Simulation summary

| Compound | Space group | System | Method | Remark | E_form [eV] |
|---|---|---|---|---|---|
| CsCu2Cl2I | P21/m | neutral Cl interstitial, 24-atom cell, from the pure elements | N12 | doubtful: it includes the strain energy of another functional's geometry | 0.34 |